Computed values

Pb₂Rb₃Se₆U [C2/m]
functional: r2SCAN+rVV10
enthalpy of formation: -1.26 eV per atom

Na6SrBr8 [Fm-3m]
functional: r2SCAN+rVV10
splitting of the top two valence bands: 0.00 eV

O₂₀Sn₉Ti [C2/m]
functional: r²SCAN
bulk modulus B: 210 GPa

C₉H₄ClErN₂O₈ [P1̄]
functional: r2SCAN+rVV10
effective mass of electrons in the layer plane: 15 m0
electron DOS mass m_de: 8.8 m0
300 K effective density of conduction-band states N_C: 6.6e+20 per cm³
gap to the next-higher conduction band: 0.12 eV
hole mass: 13 m0
effective hole mass in the layer plane: 10 m0

Cu₂FeInS₄ [I4̄2m]
functional: HSE
calculated band gap E_g: 1.39 eV

FeMn₆N₂Sn [P4/mmm]
functional: r2SCAN + spin-orbit coupling
MAE density: -0.63 MJ/m³
magnetic anisotropy energy (MAE): -0.073 meV per magnetic atom
μ₀M_spin: 1.56 T

ErAgSi [P-62m]
functional: r²SCAN
first-neighbor distance r(Ag–Si): 2.66 Å
first-neighbor distance r(Er–Si): 2.91 Å

Ba3BiTe [P21/m]
functional: r2SCAN+rVV10
shear modulus: 10.5 GPa
modulus of elasticity: 27.1 GPa
negative ratio of transverse to axial strain: 0.30
density: 5.07 g/cm3
bulk modulus (K): 21.6 GPa
universal anisotropy index A^U: 2.4

CuLi₃Na₂O₄ [C2/m]
functional: r²SCAN
calculated E_g^dir: 1.74 eV

As₂CuYb [P4/nmm]
functional: r²SCAN
bulk modulus (K): 78.3 GPa

Ga₃PdRh₂Sc₃ [P6̄2m]
functional: r²SCAN
electric field gradient (EFG) V_zz at scandium nuclei: 1.81 ×10²¹ V/m²
asymmetry parameter η of the Sc EFG tensor: 0.16
absolute value of the nuclear quadrupole coupling constant of scandium: 9.65 MHz
highest Sc NQR frequency: 2.06 MHz
electric field gradient (EFG) V_zz at rhodium nuclei: 11.7 ×10²¹ V/m²
asymmetry parameter η of the Rh EFG tensor: 0.00

AuCu₄La₂Sn₃ [P4̄m2]
functional: r²SCAN
La 5d electron count per atom (filled states): 2.2
occupied La 5d band center relative to the Fermi level: -2.35 eV
La 4f electron count per atom (filled states): 0.2
occupied La 4f band center relative to the Fermi level: -1.73 eV
Cu 3d electron count per atom (filled states): 9.7
occupied Cu 3d band center relative to the Fermi level: -3.19 eV

TlAg2CaF8 [P2/m]
functional: r²SCAN
Curie point: 35 K
T_MF: 96 K
paramagnetic Curie temperature θ_p: 96 K
magnon bandwidth: 198 meV

Hf2ZrB6 [P6/mmm]
functional: r²SCAN
bare plasma frequency ω_pl: 4.65 eV
RMS Fermi velocity: 9.80 ×10⁵ m/s
interconnect figure of merit ρλ: 22.7 ×10⁻¹⁶ Ω m²
minimum plasma energy ħω_p: 4.43 eV
ω_p,max: 4.75 eV
ρλ product along the best axis: 21.7 ×10⁻¹⁶ Ω m²

CoMg₃Pd₂Sn₃ [P6̄2m]
functional: r²SCAN
total DOS at the Fermi energy calculated with SOC: 0.33 per eV per atom

Cd₃La₄Li [I4/mmm]
functional: r²SCAN
ratio of absorption cross-section to particle volume for a small sphere suspended in water at wavelengths of 400 to 700 nm: 24 μm²/μm³
ratio of absorption cross-section to particle volume for a small sphere suspended in water at wavelengths of 700 to 1350 nm: 5.8 μm²/μm³

NaC4N3 [P-1]
functional: r²SCAN
splitting of the top two valence bands: 0.00 eV

monoclinic GaTe [C2/m]
functional: HSE
calculated E_g^dir: 1.70 eV
calculated band gap with SOC: 1.62 eV
calculated direct band gap with SOC: 1.64 eV
measured: band gap = 1.7 eV (monoclinic), band gap = 1.8 eV (0 K)

Pd2PtZn8 [C2/m]
functional: r²SCAN
Pd 4d electron count per atom (filled states): 9.6
occupied Pd 4d band center relative to the Fermi level: -3.43 eV
Pt 5d electron count per atom (filled states): 9.4
occupied Pt 5d band center relative to the Fermi level: -3.63 eV
Zn 3d electron count per atom (filled states): 10
occupied Zn 3d band center relative to the Fermi level: -7.75 eV

NaLa(SO4)2·H2O [P3121]
functional: r²SCAN
splitting of the top two valence bands: 0.00 eV

C₃H₁₀I₃NO₃Pb [C2]
functional: r2SCAN + spin-orbit coupling
valence-band spin splitting: 53 meV
conduction-band spin splitting: 10 meV
CB spin-splitting coefficient α: 0.29 eV Å

Mg5NiO6 [C2/m]
functional: r2SCAN+U
C46: -14.7 GPa

Al₂IrMg [Cmcm]
functional: r²SCAN
C44: 31.2 GPa
C55: 72.1 GPa
C66: 59.3 GPa

NiRuY₂ [Amm2]
functional: r²SCAN
spectral reflectance R(λ) at 450 nm: 55 %
spectral reflectance R(λ) at 550 nm: 57 %
spectral reflectance R(λ) at 633 nm: 56 %
spectral reflectance R(λ) at 650 nm: 56 %